DFT results

With PBE, we obtain for the (101̄0) facet of Ag₂F (space group P3̄m1) (film thickness 12.5 Å) a density of states within about 0.2 eV of the Fermi level of 0.106 states/eV per atom.